First-principles data

r2SCAN+rVV10, at 0 K, by one route run on triclinic WSCl4 (tungsten thiotetrachloride) (P-1) finished: spontaneous electric polarisation (Ps) = 0.0 μC/cm2
r2SCAN+D4, at 0 K, by one route run on monoclinic LiBiTe2 (Cm) finished: spontaneous electric polarisation (Ps) = 39.6 μC/cm2
r2SCAN+U, at 0 K, by one route run on rhombohedral NaMnF3 (sodium manganese trifluoride) (R3c) finished: spontaneous electric polarisation (Ps) = 26.0 μC/cm2
r2SCAN+D4, at 0 K, by one route run on MoO3·H2O (Cmc21) finished: spontaneous electric polarisation (Ps) = 43.5 μC/cm2